| Formula | Space group | Method | Computed band gap [eV] | experiment |
|---|---|---|---|---|
| La6Fe13Al | I4/mcm, No. 140 | r²SCAN | 0.00 | - |
| SrTeS3 | Pna21, No. 33 | HSE06 with spin-orbit coupling | 1.92 | - |
| ZrGe16Si15S48 | P1, No. 1 | HSE06 | 2.63 | - |
| two-layer pseudowollastonite (CaSiO3) | - | HSE06 | 6.54 | - |
| ZrN | P63/mmc, No. 194 | PBEsol | 0.00 | ZrN (phase not stated): band gap 0 eV (metallic, no gap) |
| CaPd3P16F48 | R3m, No. 160 | HSE06 | 1.37 | - |
| Cu6CdGeS8 | F-43m | HSE06 | 0.00 | - |
| La7Ta3W4O30 | R3, No. 146 | HSE06 | 4.83 | - |